First-principles data

| Crystal | Symmetry | System | Functional | Remark | Ea for diffusion, equilibrium cv, Ni-rich [eV] | Ea for diffusion, equilibrium cv, Al-rich [eV] |
|---|---|---|---|---|---|---|
| Ni2Al3 | P-3m1 | Cd migration by the vacancy mechanism, on Al's site, paired with a vacancy of Al, rich limits set by the pure elements or spontaneous vacancies, ignoring other compounds | optB86b-vdW on r2SCAN geometries | the same calculation in r2SCAN missed its lab check; an upper bound; diffusion in real samples may be far faster | 2.52 | 3.55 |